First-principles data

Im$\bar{3}$m Na (100) on a Fm$\bar{3}$m CaO (100) substrate by r²SCAN+rVV10 -> shortest distance across the interface 2.43 angstrom, interface dipole potential 1.17 eV
Fm-3m Al(110) on Cmce BaSiN2(010) by r²SCAN+rVV10 (remark: this method failed a lab check: work of separation) -> work of separation per unit area 0.711 J m⁻²
interface between Zr$_{3}$Rh and amorphous Al$_{2}$O$_{3}$ by r²SCAN with HSE06 band edges (remark: a learned potential made the glass; doubtful) -> φ$_{Bp}$ 4.64 eV
Fm$\bar{3}$m NiSi$_{2}$ (111) on an I4$_{1}$/amd TbPO$_{4}$ (110) substrate by r²SCAN+rVV10 (remark: this method failed a lab check: work of separation) -> work of separation per unit area 0.635 J m⁻²
SnS/PdSe$_{2}$ bilayer by r²SCAN+rVV10 -> interlayer binding energy per unit area 18.9 meV/Å^2, van der Waals gap 3.14 angstrom, interface dipole energy -0.196 eV
Cmcm BaZnOS (010) on a Pm$\bar{3}$m BaSnO$_{3}$ (110) substrate, coincidence cell 4 by r²SCAN+rVV10 -> work of separation per unit area 0.712 J m⁻², shortest distance across the interface 1.97 angstrom, interface dipole potential -0.251 eV
Fm-3m TiN(100) on P42/mnm RuIn3(001) by r²SCAN+rVV10 with HSE06 band edges (remark: this method failed a lab check: a barrier's change between two metals on one substrate) -> φ$_{Bn}$ 0.363 eV, φ$_{Bp}$ 0.196 eV
PtSSe on MoTeS by r²SCAN+rVV10 with HSE06 band edges (remark: this method failed a lab check: barrier for holes) -> ΔE$_{v}$ (bottom layer relative to the top layer) -0.128 eV
1L MoS$_{2}$/Cu (111) interface by r²SCAN+rVV10 -> unrelaxed work of adhesion 1.03 J m⁻², equilibrium interlayer distance d$_{eq}$ 2.31 angstrom, WF of the contact 4.92 eV, vacuum level (VL) shift due to the added sheet -0.204 eV
Pm$\bar{3}$m RuAl (110) on P6$_{3}$/mmc SrAgP (10$\bar{1}$0) by r²SCAN+rVV10 with HSE06 band edges (remark: this method failed a lab check: a barrier's change between two metals on one substrate) -> φ$_{Bn}$ 0.837 eV, φ$_{Bp}$ 0.106 eV
F$\bar{4}$3m ZnTe (110) with a Pnma MoO$_{3}$ (100) overlayer, coincidence cell 2 by r²SCAN+rVV10 with HSE06 band edges -> ΔE$_{v}$ (film relative to the substrate) -2.74 eV, ΔE$_{c}$ (film relative to the substrate) -1.57 eV
Pm-3m LaZn(111) on Fd-3m LaMg2(111) by r²SCAN+rVV10 -> work of separation per unit area 1.87 J m⁻², shortest distance across the interface 2.69 angstrom, contact potential V$_{c}$ 0.273 eV
BiBrTe/PtTeS bilayer by r²SCAN+rVV10 -> interlayer binding energy per unit area 13.8 meV/Å^2, van der Waals gap 3.36 angstrom, interface dipole energy -0.307 eV
amorphous Hf$_{0.8}$Ho$_{0.2}$O$_{1.9}$ deposited on GaN by r²SCAN with hybrid band edges (remark: a learned potential made the glass; this method failed a lab check: barrier for electrons; 4f levels left out) -> ΔE$_{c}$ (insulator relative to the semiconductor) 1.86 eV
Im-3m Li(110) on Cmcm ZrGe2(021) by r²SCAN+rVV10 -> work of separation per unit area 1.81 J m⁻², shortest distance across the interface 2.51 angstrom, contact potential V$_{c}$ -1.55 eV
interface between Os$_{3}$Ti and amorphous SiO$_{2}$ by r2SCAN (remark: a learned potential made the glass) -> EWF 4.03 eV, work function Φ of the detached electrode 3.92 eV, unrelaxed W$_{sep}$ 1.62 J m⁻²
Fd-3m PrMg2(111) on R3m InSe(0001) by r²SCAN+rVV10 (remark: this method failed a lab check: work of separation) -> work of separation per unit area 1.79 J m⁻²
P6$_{3}$/mmc Mg (0001) on a P4/nmm SrHCl (001) substrate by r²SCAN+rVV10 -> shortest distance across the interface 3.02 angstrom, interface dipole potential 0.183 eV
Fm-3m Au(111) on R-3 CaSnF6(01-12) by r²SCAN+rVV10 with HSE06 band edges (remark: this method failed a lab check: a barrier's change between two metals on one substrate) -> φ$_{Bn}$ 1.77 eV, φ$_{Bp}$ 6.20 eV
aluminum containing dissolved germanium at 400 kelvin by r2SCAN -> segregation free energy at grain boundaries (ΔF$_{seg}$) -0.369 eV, segregation energy at the most favorable site -0.427 eV, lattice volume expansion per solute atom 1.99 Å³
I$\bar{4}$2d ZnCN$_{2}$ (110) on a P4mm BaTiO$_{3}$ (110) substrate by r²SCAN+rVV10 -> work of separation per unit area 0.919 J m⁻², shortest distance across the interface 1.98 angstrom, interface dipole potential 1.56 eV
F$\bar{4}$3m ZnSe (100) on a Pm$\bar{3}$m BaSnO$_{3}$ (100) substrate, coincidence cell 2 by r²SCAN+rVV10 -> work of separation per unit area 1.20 J m⁻², shortest distance across the interface 1.91 angstrom, interface dipole potential -0.121 eV
I41/amd Sn(101) on Pm-3m VTc(100), fit 3 by r²SCAN+rVV10 -> work of separation per unit area 3.69 J m⁻², shortest distance across the interface 2.71 angstrom, contact potential V$_{c}$ 0.0945 eV
I4$_{1}$/amd Mo$_{2}$N (001) on a Fddd TiSi$_{2}$ (010) substrate by r²SCAN+rVV10 -> work of separation per unit area 3.04 J m⁻², shortest distance across the interface 2.07 angstrom, contact potential V$_{c}$ -0.559 eV